Compound; Symmetry; Method; Remark; Result
monoclinic Co19Si8B4; C2, No. 5; r2SCAN; -; magnetization M 0.52 μB/atom
LiCo2Ni2; I4/mmm; r2SCAN; the magnetic order is undecided; magnetization M 0.95 μB/atom
triclinic HfTi14Sn4TcO40; P-1, No. 2; HSE06; -; computed E_g 2.89 eV
MgMnTa4O12; Cmmm; HSE06; -; magnetization M 0.00 μB/atom